Calculated properties

| crystal | symmetry | system | functional | remark | result |
|---|---|---|---|---|---|
| near-interface V_O–H defect in the o-Hf0.5Zr0.5O2(100)/a-Al2O3 stack | - | 0.0 Å into the amorphous Al2O3 from interface 1 | HSE06 hybrid DFT | one site in one model; this method missed its lab check | transition level above valence band of orthorhombic Hf0.5Zr0.5O2 (+1/-1) 5.08 eV |
| hydroxylated α-cristobalite SiO2(101) with 4.9 single silanols per nm² | - | reaction O-H* + MnCp2 → O-Mn(C5H5)* + CpH (first ligand exchange), 1.63 nm² cell | r²SCAN+rVV10 | - | length of the new Mn-O bond in the product 1.90 Å |
| CH3F adsorbed on Al/Ru-terminated RuAl(110) | - | - | RPBE//rev-vdW-DF2 | the same calculation in rev-vdW-DF2 missed its lab check | adsorption energy (negative if bound) 0.10 eV; formation energy (against CH4(g), HF(g) and H2(g)) 1.31 eV |
| O3≡Ge• dangling bond near the GeO2/Ge(110) interface | - | 2.0 Å into the amorphous GeO2 from interface 2, total charge 0, reaction: Ge• + H2 → Ge-H + H | r²SCAN+rVV10 | one path at one site in one model; an end point may not be fully relaxed; the end is hardly a minimum; not checked against measurements | reverse barrier 0.03 eV; reaction energy (final less initial state) 1.19 eV |
| gaseous In(iPr)2 | - | name: diisopropylindium | binary-encounter-Bethe (BEB) theory on Hartree-Fock orbitals with an ωB97M-V threshold | this method missed its lab check | peak total electron-impact ionization cross section 21.1 Å² |
| CF3CHO adsorbed on Rh(100) | - | - | rev-vdW-DF2 | - | zero-point energy change on adsorption -0.01 eV; net Bader charge on the adsorbate -0.66 e; work function change on adsorption (one adsorbate per 1.16 nm²) 0.27 eV; highest harmonic wavenumber of the adsorbate 2124 cm-1 |
| α-Ga2O3 | R-3c, no. 167 | Mg interstitial, charge +2, no free-carrier scattering, 1e20 defects/cm³, 300 K, relaxation-time approximation | HSE06 (partly with r²SCAN force constants) + T-matrix and Boltzmann transport | the same calculation in r2SCAN missed its lab check on dopants that give free carriers; the defect's scattering is probably a little low | phonon frequency (below which 50% of the heat is carried) 2.3 THz; phonon mean free path (below which 50% of the heat is carried) 55 nm |
| otherwise hydrogen-terminated Si(110) surface | - | reaction SiH3CH3(g) → SiH2CH3* + H* (dissociative adsorption) at two top atoms that face each other across a trough (bare Si and bare Si), 1.25 nm² cell | transition-state theory on HSE06-D3(BJ)//r²SCAN+rVV10 | r2SCAN+rVV10 missed its lab check on barriers | log10 of the rate constant of crossing the barrier in s⁻¹ (from the adsorbed state, 800 °C) 12.1; log10 of the rate constant of crossing the barrier in s⁻¹ (from the adsorbed state, 1000 °C) 12.2 |
| pristine Ru(0001) | - | N atom (bonded to 3 C and Al) of intact adsorbed AlH3(NMe3), coverage 0.99 per nm² | r²SCAN on r²SCAN+rVV10 geometries | - | Bader charge of N (ground state) -1.30 e |
| hydroxylated rutile-SnO2(110) carrying 4.7 terminal OH nm⁻² and 4.7 bridging OH nm⁻² | - | reaction OH* + H2O2 → OOH* + H2O (surface group's replacement), 1.29 nm² cell | r²SCAN+rVV10 | sensitive to the slab's thickness | H-O distance at the transition state (a bond that the reaction forms) 1.17 Å; Sn-O distance at the transition state (a bond that the reaction forms) 2.42 Å; O-H distance at the transition state (a bond that the reaction breaks) 1.22 Å; Sn-O distance at the transition state (a bond that the reaction breaks) 2.43 Å; lower bound on the transition state's imaginary frequency 479 cm-1 |
| surface obtained by adding 8.9 Cl atoms per nm² to the bare (110) face of GaAs | - | recoil ejection of GaCl3 from the surface, kick along the outward normal to the group GaCl3 as a whole, which has 1 Ga-Cl bond to the surface and whose Ga lies 1.78 Å below the highest atom, 1.35 nm² cell at 0 K | PBEsol on r²SCAN geometries | not checked against measurements | frozen-atom removal energy (to take neutral GaCl3 far away with every atom frozen) 0.82 eV |
| InGaZnO4 (amorphous) | - | one Ne atom, at one cell's bottleneck, in a ring of 2 Ga, 2 In, 1 Zn and 5 O atoms, centred 1.79 Å from the nearest atom of the undisturbed glass, closest contact Ne to O 2.31 Å | r²SCAN+rVV10 | a learned potential made the glass; bonds of the glass change | length of the hop over the barrier 4.9 Å; largest net move of an atom of the glass in the hop over the barrier 1.1 Å; barrier of that single hop from its shallower side (at coarser settings) 0.73 eV; barrier of that single hop from its deeper side (at coarser settings) 1.41 eV |
| BeO | P63mc | wurtzite structure, in tension along [0001], other stresses relaxed | r2SCAN meta-GGA | - | transverse strain (perpendicular to the load and to [2-1-10], at 1% tensile strain) -0.1 %; transverse strain (perpendicular to the load and to [2-1-10], at 2.5% tensile strain) -0.3 %; transverse strain (perpendicular to the load and to [2-1-10], at 5% tensile strain) -0.6 %; transverse strain (perpendicular to the load and to [2-1-10], at 7.5% tensile strain) -0.8 %; transverse strain (perpendicular to the load and to [2-1-10], at 8.8% tensile strain) -0.8 %; transverse strain (perpendicular to the load and to [2-1-10], at 10% tensile strain) -0.9 % |
| the aqueous cleavage of the Hf-O bond of Hf(OH)3-OHf(OH)3 (a cluster model of HfO2) by H3PO4 | - | no further explicit waters, etchant at 1 mol/L, a path on which the metal first binds the new group | LC-ωPBE-D3(BJ)/SMD//B3LYP-D4 | this method missed its lab check; includes the metal's uptake of water; the metal may hold too few waters; forms with a further bridge, which can be much lower, were left out | Gibbs energy of the fifth transition state relative to the separated reactants (Hf-O breaks, 25 °C) -41.3 kJ/mol; Gibbs energy of the product complex relative to the separated reactants (25 °C) -50.2 kJ/mol |
| In-Ga-Zn oxide (amorphous, 5:1:3 metal atomic ratio) | - | In atom (bonded to 6 O at 2.07 to 2.29 Å), defect-free, quenched sample 5 | HSE06 on r²SCAN geometries | such values missed their lab check, which had only other elements; a learned potential made the glass | quadrupole coupling C_Q of ¹¹⁵In -237 MHz |
| saddle point for the gas-phase RuCl2(CO)3 + N2H4 → Ru(NH2NH)Cl(CO)3 + HCl protonolysis reaction | - | singlet path, step 1 of 2 | ωB97X-D3(BJ) | - | Ru-Cl distance (bond that the reaction breaks) 3.03 Å; Ru-Cl Mayer bond order (bond that the reaction breaks) 0.26; H-N distance (bond that the reaction breaks) 1.02 Å; H-N Mayer bond order (bond that the reaction breaks) 0.93; Ru-N distance (bond that the reaction forms) 2.10 Å; Ru-N Mayer bond order (bond that the reaction forms) 0.62 |
| 4H-SiC | P63mc | Ag on Si's site, 4H polytype, hexagonal (h) Si site, charge -1, 2 unpaired electrons, no free-carrier scattering, 1e20 defects/cm³ | HSE06 (partly with r²SCAN force constants) + T-matrix and Boltzmann transport | the same calculation in r2SCAN missed its lab check on dopants that give free carriers; the defect's scattering is probably a little low; leaves out scattering by the defect's spin or reorientation; may not be converged in the phonon mesh; rough, as its electronic state depends on the k-points; the force constants are rough | lattice thermal conductivity at 300 K (perpendicular to c) 122 W/(m K); lattice thermal conductivity at 300 K (along c) 113 W/(m K) |
| cubic diamond (C) | - | Sc substitutional, net spin 1 μB at charge 0 and 0 μB at charge -1 | r2SCAN meta-GGA | this method missed its lab check | transition level above valence band (0/-1) 1.61 eV; transition level below conduction band (0/-1) 2.75 eV |
| CHCHC* dissociation into CHC* + CH* on the silicon-terminated (210) surface of HfSi (b < c < a setting) | - | - | RPBE//rev-vdW-DF2 | - | activation barrier from the adsorbed reactant 1.62 eV |
| Si4O5N2 (amorphous) | - | reaction Si-O + H2 → Si-H + H-O of one molecule with one Si-O bond, at one 1.62 Å bond picked as typical, with the attacked Si bonded to 3 O and 1 N, and the leaving O to 2 Si at an angle of 124° to the bond | r²SCAN on r²SCAN+rVV10 geometries | barely checked against measurements; a learned potential made the glass; probably about 0.2 eV too low, to judge by coupled cluster on molecules; the attacked bond doesn't fully break | transition-state energy (relative to the free gas and the empty glass) 2.67 eV; activation barrier (from the molecule's lowest state beside the bond) 2.63 eV |
| gas-phase conversion of SiBr2Cl2 to SiBrCl3 via protonolysis by HCl with release of HBr | - | - | ωB97X-D3(BJ) | - | reaction entropy at 298 K and 1 bar -2.5 J/(mol K); zero-point contribution to the reaction enthalpy -0.4 kJ/mol |
| pristine Mo(110) | - | C atom (bonded to H and 2 C, and to Mo of the surface; C-C 1.44 to 1.46 Å, C-surface Mo 2.20 Å; one of 3 alike) of intact adsorbed PhSH, coverage 0.89 per nm² | r²SCAN ΔSCF on r²SCAN+rVV10 geometries | not checked against measurements; at best metastable, as a reacted form is lower | core-level C 1s binding-energy shift (relative to C bonded to H and 2 C in gaseous PhSH, a mean over 3 such atoms, after adding the adsorbate-free surface's work function) -1.57 eV; initial-state part of the C 1s shift (relative to C bonded to H and 2 C in gaseous PhSH, a mean over 3 such atoms, after adding the adsorbate-free surface's work function) 1.15 eV; final-state (screening) part of the C 1s shift (relative to C bonded to H and 2 C in gaseous PhSH, a mean over 3 such atoms, after adding the adsorbate-free surface's work function) -2.72 eV |
| monoclinic HfO2 | - | S-H pair (S_{O}–H_{i}), on the O site with 3 Hf neighbours at a mean 2.08 Å, net spin 1 μB at charge 0 and 0 μB at charge -1 | HSE06 hybrid DFT | one charge is never the lowest (negative U); such values missed their lab check | emission width at 0 K (electron capture at charge 0) 0.61 eV |
| reaction Ni(tmeda)(C2H5)Cl* → Ni(tmeda)(C2H4)Cl* + H* on Ni(111) | - | tmeda: tetramethylethylenediamine | rev-vdW-DF2 | - | C-H distance in the transition state (breaking bond) 1.50 Å; magnitude of the transition state's imaginary frequency (rigid slab) 865 cm-1; net Bader charge on the adsorbate in the transition state -0.33 e; zero-point correction to the forward barrier -0.16 eV |
| InN | P63mc | wurtzite structure, in tension along [0001], other stresses relaxed | r2SCAN meta-GGA | - | shortest In-N distance (among the unstrained crystal's neighbours, at the highest stress) 2.18 Å; longest In-N distance (among the unstrained crystal's neighbours, at the highest stress) 2.47 Å |
| Al1 N1 | - | Sc-Si pair (Sc_{Al}–Si_{Al}), in its lowest form at each charge | DD-r²SCAN | not checked against measurements | relaxation volume (charge +1, Fermi level at the valence band top) 3.5 Å³; relaxation volume (charge +1, Fermi level at the conduction band bottom) 10.5 Å³; slope of the formation energy with tensile biaxial strain in the (001) plane (charge +1, Fermi level at the valence band top) -22 meV/%; slope of the formation energy with tensile strain under uniaxial stress along [100] (charge +1, Fermi level at the valence band top, minimum over orientations) -25 meV/%; slope of the formation energy with tensile strain under uniaxial stress along [100] (charge +1, Fermi level at the valence band top, maximum over orientations) 2 meV/% |
| pristine Pt(111) | - | ordered monolayer of the phosphonic acid C8H19O3P (R-PO(OH)2 → RPO3* + H2, R = octyl), 5 molecules per nm², 1 per cell | BEEF-vdW on rev-vdW-DF2 geometries | not checked against measurements | reaction energy per molecule (from the uncoated surface and the gas, negative if favourable) 0.43 eV; work function of the uncoated surface 5.92 eV |
| pristine Re(0001) | - | ordered monolayer of the amine C4H11N (R-NH2 → RNH2*, R = butyl) | rev-vdW-DF2 | not checked against measurements; a small difference, which magnifies errors | reaction energy per added molecule (on going from 3.81 to 4.36 per nm², negative if favourable) -0.6 eV; reaction energy per added molecule (on going from 4.36 to 5.08 per nm², negative if favourable) -0.9 eV |
| Si2N2O | Cmc21 | Cr on Si's site, net spin 3 μB at charge -3 and 4 μB at charge -4 | HISS | one charge is never the lowest (negative U); the same atoms are lower as another defect; the spin is unsure; an unsure charge correction; this method missed its lab check | transition level above valence band (-3/-4) 6.60 eV; transition level below conduction band (-3/-4) 0.83 eV |
| reaction Cu(hfac)(cod)* → Cu(CF3C(O)CC(CF3)O)(cod)* + H* on Al-terminated θ-CuAl2(001) precovered with 3.8 C2H5 per nm² | - | 1.83 nm² cell, cod: 1,5-cyclooctadiene, hfac: hexafluoroacetylacetonate | RPBE//rev-vdW-DF2 | the layer rearranges into a higher form than its reference, and a lower one may exist; an adsorbed state may be short-lived; it may split as it lands; the surface itself rearranges; the reactant is unbound in this method, so this means little | activation barrier from the adsorbed reactant 2.59 eV |
| gaseous Mo(MeCp)(CO)2(NO) | - | name: dicarbonyl(methylcyclopentadienyl)(nitrosyl)molybdenum | G0W0@ωB97X-D3(BJ)//ωB97X-D3(BJ) | not checked against measurements | binding energy of occupied level 7 (counted from the highest, with levels of like energy grouped) 14.5 eV; binding energy of occupied level 8 (counted from the highest, with levels of like energy grouped) 14.7 eV; binding energy of occupied level 9 (counted from the highest, with levels of like energy grouped) 15.0 eV; binding energy of occupied level 10 (counted from the highest, with levels of like energy grouped) 15.1 eV; binding energy of occupied level 11 (counted from the highest, with levels of like energy grouped) 15.4 eV; binding energy of occupied level 12 (counted from the highest, with levels of like energy grouped) 15.5 eV |
| [VO(C2O4)(H2O)3] in aqueous solution | - | distorted octahedral, doublet, ligand bound by 2 carboxyl O; ligand, in any protonation state: oxalate | B3LYP-D4/C-PCM with no outer waters | - | shortest bond length from V to the ligand's carboxyl O 1.970 Å; longest bond length from V to the ligand's carboxyl O 1.976 Å; bond length from V to oxo 1.587 Å; shortest bond length from V to water 2.078 Å; longest bond length from V to water 2.298 Å |